amorphous form of InGaZnO₄, Ga atom (bonded to 4 O; 3.15 Å from the defect) at an O vacancy (charge 0; the missing O was bonded to 2 Ga and 1 Zn; nearest metals Ga at 2.3 Å, Zn at 2.7 Å, Ga at 3.1 Å, Ga at 3.2 Å and Zn at 3.5 Å)
functional: DFT (r2SCAN)
remark: such values missed their lab check; a learned potential made the glass; includes a lasting rearrangement of the glass; the sign means little, as η is near 1
quadrupole coupling C_Q of ⁷¹Ga: -12.3 MHz
field-gradient asymmetry η: 0.93

amorphous In-Ga-Zn-O (In:Ga:Zn = 1:3:2), Ga atom (bonded to 4 O; 3.81 Å from the defect) at an O vacancy (charge 0; the missing O was bonded to 1 In and 2 Ga; nearest metals Ga at 1.5 Å, Ga at 1.6 Å, In at 2.7 Å, Zn at 3.3 Å and In at 3.5 Å)
functional: DFT (r2SCAN)
remark: such values missed their lab check; a learned potential made the glass
quadrupole coupling C_Q of ⁷¹Ga: 15.2 MHz
field-gradient asymmetry η: 0.42